{"compound": "Zr2Ni intermetallic", "space_group": "I4/mcm", "system": "copper atom occupying a nickel lattice site, under +1.2% of biaxial strain in the (001) plane, 25% Cu", "method": "DFT (PBE)", "density of states within about 0.4 eV of the Fermi level [states/eV per atom]": 1.073}
{"compound": "Pd", "space_group": "Fm-3m", "method": "revPBE", "remark": "doubtful", "density of states within about 0.4 eV of the Fermi level [states/eV per atom]": 1.570}
{"compound": "lanthanum ruthenium silicide (LaRuSi)", "space_group": "P4/nmm", "system": "germanium atom occupying a silicon lattice site, 1 in 8", "method": "DFT (PBE)", "density of states within about 0.4 eV of the Fermi level [states/eV per atom]": 0.701}
{"compound": "zirconium aluminum oxide (Zr10Al6O)", "space_group": "P-31m", "method": "DFT (r2SCAN)", "density of states within about 0.4 eV of the Fermi level [states/eV per atom]": 0.804}